Calculated properties

* CuHgZnGaTe4 [I-4], temperature: 300: r2SCAN κL,c(300 K) from DFT (r2SCAN) + phonon BTE 2.33 W/m·K
* Y2Si7O2 [R-3m], temperature: 300: r2SCAN κL,c(300 K) from DFT (r2SCAN) + phonon BTE 4.87 W/m·K
* CdIr2O4 [Fd-3m], temperature: 300: r2SCAN κL,c(300 K) from DFT (r2SCAN) + phonon BTE 26.22 W/m·K, lattice thermal conductivity enhancement on isotopic purification at room temperature (r2SCAN) 2.3 %
* Cs4GaAlBi4 [Pnma], temperature: 300: r2SCAN κL,c(300 K) from DFT (r2SCAN) + phonon BTE 0.19 W/m·K
* ReAlSi [I4mm], temperature: 300: r²SCAN+rVV10 κL,c(300 K) from DFT (r2SCAN) + phonon BTE 23.95 W/m·K
* HgTe4 [P3_121], temperature: 300: r²SCAN+rVV10 κL,c(300 K) from DFT (r2SCAN) + phonon BTE 0.62 W/m·K
* InGaP2 [Pmc2_1], temperature: 300: r²SCAN+rVV10 κL,c(300 K) from DFT (r2SCAN) + phonon BTE 47.27 W/m·K
* Ba3V2S8 [I-43d], temperature: 300: r2SCAN κL,c(300 K) from DFT (r2SCAN) + phonon BTE 0.37 W/m·K